Cu₈Ni [I4/mmm] by SOGGA → density of electronic states g(E) within roughly 0.2 eV on either side of the Fermi level 0.342 states/eV per atom
Ta₆TiHfSi₄ [Amm2] by PBEsol → V/N 16 Å^3/atom
AgCu₂Au₃ [C2/m] by EAM (force field) → bulk elastic modulus 147 GPa
CsScSe2 [C2/c] by PBEsol (remark: without LO-TO splitting) → highest optical phonon frequency at Γ 364 cm^-1
AuSr₂ [Fm-3m] by r²SCAN → theoretical density 5.560 g cm⁻³, mean distance to the closest neighbouring atom 3.305 Å, lattice parameter along the a axis 7.633 Å, average nearest-neighbor distance at the 8-coordinate Au site 3.305 Å
BeAg2GeO4 [I-4] by SevenNet-0 (machine-learned potential) → stiffness matrix element C44 27.21 GPa, Poisson's ratio (Voigt–Reuss–Hill average) 0.386, polycrystalline longitudinal sound velocity 4.891 km/s, polycrystalline transverse sound velocity 2.111 km/s, θ_D from elastic constants 308.4 K
AlGeSb [R-3m] by PET-OMAD-S (machine-learned potential) (remark: without LO-TO splitting) → highest optical phonon frequency at Γ 376 cm^-1
Rb2CdThSe4 [P2/m] by r²SCAN → static k value 15